AlCu (space group P6/mmm), uniaxial [11̄00] strain of -2.4%
functional: SevenNet-0 (machine-learned potential)
elastic strain energy: 2.806 meV atom⁻¹
σ_uniaxial (tensile > 0): -2.408 GPa

IrRhPt₁₀ (space group C2/m), (001) in-plane biaxial strain of +3%
functional: DFT-r2SCAN
remark: doubtful
elastic strain energy: 20.20 meV atom⁻¹

LaAuSe₂ (space group Pnnm), (010) in-plane biaxial strain of -3%
functional: optB88-vdW
elastic strain energy: 5.292 meV atom⁻¹
average in-plane stress (tensile positive): -0.990 GPa

fcc palladium, [110] axis strained by +3.6%, remaining dimensions unchanged
functional: MACE-MPA-0 (machine-learned potential)
elastic strain energy: 11.96 meV atom⁻¹
σ_uniaxial (tensile > 0): 6.402 GPa

Cs₃TeO₄F (space group P4̄3m), (111) in-plane biaxial strain of +3%
functional: SevenNet-l3i5+D3(BJ) (machine-learned potential)
elastic strain energy: 5.544 meV atom⁻¹
average in-plane stress (tensile positive): 1.030 GPa

ordered Zr₀.₅Ti₀.₅S₂ (space group P3̄m1), (0001) in-plane biaxial strain of -1.5%
functional: r2SCAN+D3(BJ)
elastic strain energy: 5.646 meV atom⁻¹
average in-plane stress (tensile positive): -2.773 GPa

Mg₃BN₃ (magnesium boron nitride) (space group P4/mmm), +2% (001) biaxial strain, out-of-plane dimension fixed
functional: DFT-r2SCAN
elastic strain energy: 7.473 meV atom⁻¹
average in-plane stress (tensile positive): 5.650 GPa

magnesiocoulsonite (MgV₂O₄), (001) in-plane biaxial strain of +3%
functional: MACE-MPA-0 (machine-learned potential)
remark: not the ground state
elastic strain energy: 12.18 meV atom⁻¹
average in-plane stress (tensile positive): 5.674 GPa